Crystal  Symmetry  System  Theory  Remark  Result  lab value
lanthanum hafnate (La2Hf2O7)  Cmc2_1  -  HSE06 hybrid DFT  -  E_f -3.62 eV per atom  -
Zr5Mo  C2/m  -  r2SCAN meta-GGA  -  shear modulus G 41 GPa; E 108 GPa  -
gallium(III) sulfide (Ga2S3)  R-3m  -  r2SCAN+rVV10  -  E_f -0.67 eV per atom  Ga2S3 (Cc): formation enthalpy -516.3 kJ/mol (298 K)
HgGe2O5  P-1  (001) surface plane  r2SCAN meta-GGA  -  E_surf 0.62 J/m2  -
InGaO3  R-3  carriers: electrons  HSE06 hybrid DFT  or more  HSE06 minimum direct CB1–CB2 splitting near the CBM 3 eV  -
pyrochlore Y2Mn2O7  -  (311) surface plane, against: InP  r2SCAN meta-GGA  from the mean of two unlike faces  ionization potential (semilocal DFT) 5.98 eV; semi-local DFT electron affinity (EA) 4.17 eV; electron injection barrier from InP (non-hybrid DFT) 0.17 eV; hole barrier height Φh from InP (semilocal DFT) 0.61 eV; barrier height min(Φe, Φh) from InP at the semi-local DFT level 0.17 eV  -
Fe3GaSi2  P-3m1  -  r2SCAN meta-GGA  -  net magnetization 0.00 μB per atom  -
MgCu2-type lanthanum dialuminide  -  -  r2SCAN+rVV10  -  elongation of the Wulff shape 1; flatness of the Wulff polyhedron 1; area-averaged γ of the equilibrium crystal shape (ECS) 1.293 J/m2; formation energy of a 5-nanometer particle -0.327 eV per atom; sphericity Ψ of the equilibrium particle shape 0.98  -
CoGa3(NO2)4(NO3)16  C2  -  r2SCAN+rVV10  -  net magnetization 0.00 μB per atom  -
Ca4Ag3In  Pmm2  -  r2SCAN meta-GGA  -  volume per atom 27.6 Å^3/atom  -
Ba3Au3Zn  Cmcm  -  r2SCAN+rVV10  -  area-averaged γ of the equilibrium crystal shape (ECS) 0.64 J/m2; area fraction of the dominant facet family in the Wulff shape 17 %; flatness of the Wulff polyhedron 1.04; elongation of the Wulff shape 1.09; sphericity Ψ of the equilibrium particle shape 0.96; formation energy of a 5-nanometer particle -0.477 eV per atom  -
Co2(HPO2S)(HPO3)·2H2O  Pca2_1  -  r2SCAN+rVV10  -  volume per atom 11.2 Å^3/atom  -
Hf2Zr8ZnSb5  I422  -  r2SCAN meta-GGA  -  volume per atom 21.6 Å^3/atom  -
LiBa3Sn3  C2/m  -  r2SCAN+rVV10  -  net magnetization 0.00 μB per atom  -
Cs7KPd4I24  I-42m  no spin  HSEsol  -  theoretical density 5.12 g/cm^3  -
La3Ni4P4O2  I4/mmm  (107) surface plane, spin polarisation off  DFT (PBEsol)  perhaps lowered by a distortion  E_surf 1.17 J/m2  -